| formula | symmetry | functional | total magnetic moment per atom [μB per atom] |
|---|---|---|---|
| Nb4Fe2N (niobium iron nitride) | Fd-3m | DFT (r2SCAN) | 0.69 |
| Sr-Pt-Zn compound Sr3Pt2Zn | Pnma | DFT (PBEsol) | 0.00 |